First-principles data

Calculations on Be2PbSiP4 (space group I-4) with r2SCAN+rVV10 yield an average volume per atom of 18.6 Å³/atom.
Calculations on TbHfN2 (space group R-3m) with r2SCAN meta-GGA yield an E_form of -1.98 eV per atom.
With the RPA on the rivals' mixture (on r2SCAN's orbitals), we obtain for Hf2Ni3Si (space group P63/mmc) a RPA energy relative to competing phases of 52 meV/atom.
Calculations on LuAuAl (space group P-62m) with DFT (PBEsol) yield a bulk modulus B of 111 GPa.